GeSi5N8 [Pm], -3.6% biaxial strain in the (100) plane, other dimensions held
functional: PBEsol
static dielectric constant κ: 8.6